SiO₂ on (112̄0)-oriented SiC (4H polytype), C atom (bonded to 1 C at 1.56 Å and 3 Si at 1.92 to 1.95 Å; 1.7 Å from the defect's centre; 2.4 Å into the 4H-SiC from the interface) at a Si vacancy (charge +1; spin moment 1 μB; 3.8 Å into the 4H-SiC from the interface) in a stack by PBEsol ΔSCF on HSE06 geometries (remark: atoms' shifts narrowly missed their lab check; one small model of the interface; atoms move off their sites) → initial-state term of the C 1s XPS chemical shift, measured from the mean peak position within the 4H-SiC of the defect-free model 1.13 eV, C 1s CLS, final-state part (ref. mean line inside defect-free 4H-SiC) -0.02 eV
OH-terminated α-cristobalite SiO₂(101) bearing 4.9 single Si–OH groups per square nanometer, C atom (in C4H10AlO4; bonded to 3 H and Al) of the adsorbed product of the step O-AlMe(OiPr)* + O3 → O-AlMe(OCMe2-OOOH)* (earlier: AlMe2(OiPr) monomer binds at O-H and loses Me as CH4), adsorbed at an areal density of 0.61/nm² by r2SCAN ΔSCF on r2SCAN+rVV10 geometries (remark: not checked against measurements; the product may have lower forms) → initial-state part of the C 1s shift (relative to C bonded to 3 H and Al in gaseous AlMe2(OiPr)) -0.09 eV